Simulation summary

formula & space group & case & functional & remark & result & measured \\
\hline
PdNiBi2 & P-3m1 & (11-20) surface, 6.3 Å film & PBEsol & - & surface energy 0.95 J/m² & - \\
Mo-Ni compound MoNi & P4/mmm, #123 & (101) slab, film 12.8 angstroms in thickness & PBE & doubtful: it includes the strain energy of another functional's geometry & surface energy 2.25 J/m² & - \\
silver gold fluoride (AgAuF4) & I4/mcm, #140 & neutral silver monovacancy (VAg), 24-atom cell, μ_i = μ_i(pure element) & r2SCAN & - & defect formation energy 1.94 eV & - \\
Al-Cu compound AlCu & Pmmn, #59 & (001) slab, film 20.7 angstroms in thickness & PBE+D3(BJ) & - & density of states within about 0.2 eV of the Fermi level 0.322 states/eV per atom & - \\
hafnium titanium carbide (Hf2TiC3) & Immm, #71 & - & PW91 & doubtful: it includes the strain energy of another functional's geometry & energy of formation -0.94 eV per atom & - \\
InS & P63/mmc & - & PBE+D3(BJ) & - & computed band gap 0.78 eV & InS (β, orthorhombic, Pnnm): band gap = 2.07 eV (indirect) \\
ordered AlP0.6As0.4(010) slab & Imm2, #44 & film 9.8 angstroms in thickness & PBEsol & - & surface energy 0.84 J/m² & - \\
Cd2Zn3O5 & R3m & Al substituting for Zn (site 1 of 3), 1 in 9 & PBEsol & doubtful: it includes the strain energy of another functional's geometry & substitution energy -3.54 eV & - \\
PtIn2 & Fm-3m & (111) surface, 7.5 Å film & SevenNet-0 (machine-learned potential) & - & surface energy 0.53 J/m² & - \\
vanadium tin sulfide (VSnS4) & P2/m, #10 & freestanding sheet, 1L & LDA & doubtful: it includes the strain energy of another functional's geometry & energy of formation -0.67 eV per atom & - \\
La2Si3O9 & P6_3/m, #176 & - & MACE-MPA-0 (machine-learned potential) & - & energy of formation -3.28 eV per atom & - \\
rutile SnO2 & - & - & PBEsol & - & energy of formation -1.70 eV per atom & formation enthalpy = -577.63 kJ/mol (tetragonal, 298 K) \\